Calculated properties

Task: estimate the LDA result for Pb₃Cl₄Br₂ (P-3m1) (remark: doubtful: it includes the strain energy of another functional's geometry).
Answer: formation energy -1.24 eV per atom

Q: What does optB88-vdW give for Ge4SiC5 (R3m) (remark: doubtful: it includes the strain energy of another functional's geometry)?
A: The formation energy is 0.82 eV per atom.

Q: What does PBEsol give for BaSb₃ (barium antimonide) (P2₁/c)?
A: The formation energy is -0.47 eV per atom.

Task: estimate the LDA result for TiCo₂PtSi₅ (titanium cobalt platinum silicide) (P3m1) (remark: doubtful: it includes the strain energy of another functional's geometry).
Answer: formation energy -0.66 eV per atom